Simulation summary

Within r2SCAN, ZrZnAl2 (space group P4/mmm) is found to have a mass density of 5.23 g/cc, a ΔE vs. competing phases of -15 meV atom⁻¹, an E$_{coh}$ per atom of 4.10 eV/atom and a Fermi-level density of states of 0.23 per eV per atom.
Within r2SCAN, Ba$_4$O$_3$ (space group R$\bar{3}$m) is found to have a mass density of 5.40 g/cc, a ΔE vs. competing phases of 57 meV atom⁻¹, an E$_{coh}$ per atom of 4.70 eV/atom and a Fermi-level density of states of 0.40 per eV per atom.